According to PBEsol, Hf₀.₅Zr₀.₅O₂:Gd (Pca2₁, 18.8% cation-site substitution, 4.69% of O sites vacant for charge balance) (stress-free, one Hf₁₃Zr₁₃Gd₆O₆₁ SQS, monodomain, 1 = long axis, 3 = polarization direction with fluorite as the nonpolar reference) (remark: not checked against measurements; the polar phase is strongly distorted; a more distorted form of the stress-free polar phase is lower) has an e33 of -0.38 C/m², an e31 of 0.52 C/m², an e32 of -0.35 C/m², an e15 of 0.10 C/m² and an e24 of 0.60 C/m².

According to HSE06, wurtzite Al0.75Sc0.25N with Zn on 4.17% of the cation sites and Zr on 4.17% of the cation sites (stress-free, one quasi-random Al32Sc12Zr2Zn2N48 cell, single domain) (remark: not checked against measurements) has an e33 of 2.38 C/m², an e31 of -0.70 C/m², an e15 of -0.28 C/m² and an effective piezoelectric stress coefficient e31,f of a clamped film of -2.06 C/m².

At the r²SCAN level, wurtzite-type GaN with scandium substituted on 25% of the cation sites ((0001) growth plane, -2% biaxial strain, one quasi-random Ga₃₆Sc₁₂N₄₈ simulation cell, free of domain walls) (remark: not checked against measurements) shows an e33 of 0.90 C/m², an e31 of -0.61 C/m², an e15 of -0.38 C/m² and an effective piezoelectric stress coefficient e31,f of a clamped film of -0.97 C/m².

According to r2SCAN+rVV10, wz-GaN with Sc on 33.3% of all cation sites, ordered into alternate cation layers along c (relaxed lattice, Ga₃₂Sc₁₆N₄₈ simulation cell, single ferroelectric domain) (remark: not checked against measurements) has an e33 of 1.31 C/m², an e31 of -0.43 C/m², an e15 of -0.31 C/m² and an effective piezoelectric stress coefficient e31,f of a clamped film of -1.04 C/m².

At the LDA level, Pca2₁ HfO₂ with La on 3.12% and Ta on 3.12% of the cation sites (stress-free, one Hf₃₀LaTaO₆₄ SQS, monodomain, 1 = long axis, 3 = polarization direction with fluorite as the nonpolar reference) (remark: not checked against measurements) shows an e33 of -1.58 C/m², an e31 of -1.41 C/m², an e32 of -1.37 C/m², an e15 of -0.16 C/m² and an e24 of 0.74 C/m².

At the HSE06 level, wurtzite Ga0.75Sc0.25N with In on 8.33% of the cation sites (stress-free, one quasi-random Ga32Sc12In4N48 cell, single domain) (remark: not checked against measurements) shows an e33 of 1.46 C/m², an e31 of -0.50 C/m², an e15 of -0.27 C/m² and an effective piezoelectric stress coefficient e31,f of a clamped film of -1.14 C/m².

According to PBEsol, wurtzite ZnO with Mg on 50% of the cation sites ((0001) film at -2% biaxial strain, one quasi-random Zn24Mg24O48 cell, single domain) (remark: not checked against measurements) has an e33 of 1.16 C/m², an e31 of -0.72 C/m², an e15 of -0.55 C/m² and an effective piezoelectric stress coefficient e31,f of a clamped film of -1.26 C/m².

At the r²SCAN level, polar orthorhombic (Pca21) HfO₂ with Ce on 12.5% of the cation sites (biaxially strained (0%) (001) film, one Hf₂₈Ce₄O₆₄ special quasi-random supercell, monodomain state, direction 1 the long axis and direction 3 the polar axis, with P measured from fluorite) (remark: not checked against measurements) shows an e33 of -1.41 C/m², an e31 of -1.78 C/m², an e32 of -1.39 C/m², an e15 of -0.24 C/m² and an e24 of 0.62 C/m².

At the PBEsol level, polar orthorhombic (Pca21) HfO2 with N on 6.25% of the anion sites and compensating vacancies on 3.12% of the O sites (stress-free, Hf32O58N4 cell, single domain, axis 1 the long one and 3 along the polarization as counted from fluorite) (remark: not checked against measurements) shows an e33 of -0.45 C/m², an e31 of -0.48 C/m², an e32 of -0.89 C/m², an e15 of -0.06 C/m² and an e24 of 0.96 C/m².

At the HSE06 level, Pca2₁ Hf₀.₅Zr₀.₅O₂ with Ba on 6.25% and Ta on 12.5% of the cation sites (stress-free, one Hf₁₃Zr₁₃Ta₄Ba₂O₆₄ SQS, monodomain, 1 = long axis, 3 = polarization direction with fluorite as the nonpolar reference) (remark: not checked against measurements) shows an e33 of -2.05 C/m², an e31 of -3.52 C/m², an e32 of -2.50 C/m², an e15 of -0.53 C/m² and an e24 of 0.34 C/m².

According to PBEsol, wurtzite AlN with Gd on 8.33% of the cation sites (stress-free, one quasi-random Al44Gd4N48 cell, single domain) (remark: not checked against measurements) has an e33 of 1.71 C/m², an e31 of -0.67 C/m², an e15 of -0.37 C/m² and an effective piezoelectric stress coefficient e31,f of a clamped film of -1.30 C/m².

At the r²SCAN level, cation–anion codoped Pca2₁ ZrO₂ (Gd on 3.12% of cation sites, F on 1.56% of anion sites) (stress-free, one Zr₃₁GdO₆₃F SQS, monodomain, 1 = long axis, 3 = polarization direction with fluorite as the nonpolar reference) (remark: not checked against measurements) shows an e33 of -1.47 C/m², an e31 of -1.91 C/m², an e32 of -1.87 C/m², an e15 of -0.30 C/m² and an e24 of 0.73 C/m².

At the HSE06 level, wurtzite-type AlN with zinc substituted on 8.33% and vanadium on 4.17% of the cation sites (stress-free, Al₄₂Zn₄V₂N₄₈ SQS supercell, one configuration, monodomain) (remark: not checked against measurements) shows an e33 of 1.40 C/m², an e31 of -0.55 C/m², an e15 of -0.28 C/m² and an effective piezoelectric stress coefficient e31,f of a clamped film of -0.98 C/m².

At the r²SCAN level, wurtzite-type GaN with neodymium substituted on 4.17% of the cation sites (stress-free, Ga₄₆Nd₂N₄₈ SQS supercell, one configuration, monodomain) (remark: not checked against measurements) shows an e33 of 0.78 C/m², an e31 of -0.42 C/m², an e15 of -0.31 C/m² and an effective piezoelectric stress coefficient e31,f of a clamped film of -0.63 C/m².

According to r²SCAN, wurtzite-type Al₀.₇₅Sc₀.₂₅N containing Si at 6.25% of cation sites and charge-balancing cation vacancies at 2.08% of cation sites ((0001) growth plane, 0% biaxial strain, one quasi-random Al₃₂Sc₁₂Si₃N₄₈ simulation cell, free of domain walls) (remark: not checked against measurements) has an e33 of 2.14 C/m², an e31 of -0.56 C/m², an e15 of -0.26 C/m² and an effective piezoelectric stress coefficient e31,f of a clamped film of -1.59 C/m².

At the HSE06 level, wurtzite ZnO with Li on 16.7% of the cation sites and Y on 16.7% of the cation sites (stress-free, one quasi-random Zn32Li8Y8O48 cell, single domain) (remark: not checked against measurements) shows an e33 of 1.53 C/m², an e31 of -0.45 C/m², an e15 of -0.35 C/m² and an effective piezoelectric stress coefficient e31,f of a clamped film of -1.28 C/m².

At the r2SCAN+rVV10 level, Pca2_1 Hf₀.₅Zr₀.₅O₂:(Gd,Sc) with 6.25% Gd and 6.25% Sc on the cation sublattice and 3.12% charge-compensating V_O on the O sublattice (stress-free, one Hf₁₄Zr₁₄Gd₂Sc₂O₆₂ SQS, monodomain, 1 = long axis, 3 = polarization direction with fluorite as the nonpolar reference) (remark: not checked against measurements; the polar phase is strongly distorted; functionals disagree widely) shows an e33 of 0.03 C/m².

At the LDA level, wurtzite-type Zn₀.₆₇Mg₀.₃₃O containing Sn at 4.17% of cation sites and charge-balancing cation vacancies at 4.17% of cation sites (stress-free, Zn₂₈Mg₁₆Sn₂O₄₈ SQS supercell, one configuration, monodomain) (remark: not checked against measurements; functionals disagree widely) shows an e33 of 2.03 C/m².

At the r²SCAN level, ZrO₂:Pr (Pca2₁, 6.25% cation-site substitution, 1.56% of O sites vacant for charge balance) (stress-free, one Zr₃₀Pr₂O₆₃ SQS, monodomain, 1 = long axis, 3 = polarization direction with fluorite as the nonpolar reference) (remark: not checked against measurements) shows an e33 of -1.53 C/m², an e31 of -1.83 C/m², an e32 of -1.91 C/m², an e15 of -0.33 C/m² and an e24 of 0.69 C/m².

According to PBEsol, wurtzite-type AlN with yttrium substituted on 16.7% of the cation sites ((0001) growth plane, +2% biaxial strain, one quasi-random Al₄₀Y₈N₄₈ simulation cell, free of domain walls) (remark: not checked against measurements) has an e33 of 2.32 C/m², an e31 of -0.66 C/m², an e15 of -0.25 C/m² and an effective piezoelectric stress coefficient e31,f of a clamped film of -1.77 C/m².

According to PBEsol, Hf₀.₅Zr₀.₅O₂:Cr (Pca2₁, 12.5% cation-site substitution, 3.12% of O sites vacant for charge balance) (stress-free, one Hf₁₄Zr₁₄Cr₄O₆₂ SQS, monodomain, 1 = long axis, 3 = polarization direction with fluorite as the nonpolar reference) (remark: not checked against measurements) has an e33 of -1.91 C/m², an e31 of -1.22 C/m², an e32 of -1.32 C/m², an e15 of -0.13 C/m² and an e24 of 0.56 C/m².

At the PBEsol level, Hf₀.₅Zr₀.₅O₂:Er (Pca2₁, 6.25% cation-site substitution, 1.56% of O sites vacant for charge balance) (stress-free, one Hf₁₅Zr₁₅Er₂O₆₃ SQS, monodomain, 1 = long axis, 3 = polarization direction with fluorite as the nonpolar reference) (remark: not checked against measurements) shows an e33 of -1.31 C/m², an e31 of -1.22 C/m², an e32 of -1.47 C/m², an e15 of -0.18 C/m² and an e24 of 0.70 C/m².

According to r²SCAN, wurtzite-type GaN with antimony substituted on 16.7% of the cation sites (stress-free, Ga₄₀Sb₈N₄₈ SQS supercell, one configuration, monodomain) (remark: not checked against measurements; the gap is narrow, which makes responses unsure) has an e33 of 0.13 C/m², an e31 of 0.00 C/m², an e15 of -0.25 C/m² and an effective piezoelectric stress coefficient e31,f of a clamped film of -0.04 C/m².

According to HSE06, wurtzite AlN with Ca on 25% of the cation sites and Si on 25% of the cation sites (stress-free, one quasi-random Al24Ca12Si12N48 cell, single domain) (remark: not checked against measurements; functionals disagree widely) has an e33 of 0.95 C/m².

According to LDA, wurtzite Al0.75Sc0.25N with Hf on 6.25% of the cation sites and compensating vacancies on 2.08% of the cation sites (stress-free, one quasi-random Al32Sc12Hf3N48 cell, single domain) (remark: not checked against measurements) has an e33 of 3.03 C/m², an e31 of -0.76 C/m², an e15 of -0.23 C/m² and an effective piezoelectric stress coefficient e31,f of a clamped film of -2.80 C/m².

According to LDA, ZrO₂:Ba (Pca2₁, 3.12% cation-site substitution, 1.56% of O sites vacant for charge balance) (biaxially strained (+2%) (111) film, one Zr₃₁BaO₆₃ special quasi-random supercell, monodomain state, direction 1 the long axis and direction 3 the polar axis, with P measured from fluorite) (remark: not checked against measurements) has an e33 of -1.51 C/m², an e31 of -1.56 C/m², an e32 of -1.90 C/m², an e15 of -0.29 C/m² and an e24 of 0.71 C/m².

According to r2SCAN+rVV10, wurtzite-type AlN with boron substituted on 16.7% of the cation sites ((0001) growth plane, 0% biaxial strain, one quasi-random Al₄₀B₈N₄₈ simulation cell, free of domain walls) (remark: not checked against measurements) has an e33 of 1.18 C/m², an e31 of -0.46 C/m², an e15 of -0.13 C/m² and an effective piezoelectric stress coefficient e31,f of a clamped film of -0.81 C/m².

At the r2SCAN+rVV10 level, wurtzite-type Ga₀.₇₅Sc₀.₂₅N with indium substituted on 4.17% of the cation sites (stress-free, Ga₃₄Sc₁₂In₂N₄₈ SQS supercell, one configuration, monodomain) (remark: not checked against measurements) shows an e33 of 1.52 C/m², an e31 of -0.53 C/m², an e15 of -0.29 C/m² and an effective piezoelectric stress coefficient e31,f of a clamped film of -1.22 C/m².

At the HSE06 level, Pca2₁ Hf₀.₅Zr₀.₅O₂ with La on 6.25% and Ta on 6.25% of the cation sites (stress-free, one Hf₁₄Zr₁₄La₂Ta₂O₆₄ SQS, monodomain, 1 = long axis, 3 = polarization direction with fluorite as the nonpolar reference) (remark: not checked against measurements) shows an e33 of -1.50 C/m², an e31 of -2.30 C/m², an e32 of -1.59 C/m², an e15 of -0.36 C/m² and an e24 of 0.59 C/m².

According to PBEsol, Hf₀.₅Zr₀.₅O₂:Be (Pca2₁, 3.12% cation-site substitution, 1.56% of O sites vacant for charge balance) (stress-free, one Zr₁₆Hf₁₅BeO₆₃ SQS, monodomain, 1 = long axis, 3 = polarization direction with fluorite as the nonpolar reference) (remark: not checked against measurements) has an e33 of -1.31 C/m², an e31 of -1.34 C/m², an e32 of -1.49 C/m², an e15 of -0.20 C/m² and an e24 of 0.71 C/m².

At the r2SCAN+rVV10 level, Hf₀.₅Zr₀.₅O₂ (Pca2₁) (biaxially strained (+1%) (001) film, one Hf₁₆Zr₁₆O₆₄ special quasi-random supercell, monodomain state, direction 1 the long axis and direction 3 the polar axis, with P measured from fluorite) (remark: not checked against measurements) shows an e33 of -1.83 C/m², an e31 of -2.16 C/m², an e32 of -1.75 C/m², an e15 of -0.38 C/m² and an e24 of 0.61 C/m².

At the PBEsol level, wurtzite GaN with In on 8.33% of the cation sites ((0001) film at -1% biaxial strain, one quasi-random Ga44In4N48 cell, single domain) (remark: not checked against measurements) shows an e33 of 0.68 C/m², an e31 of -0.55 C/m², an e15 of -0.36 C/m² and an effective piezoelectric stress coefficient e31,f of a clamped film of -0.72 C/m².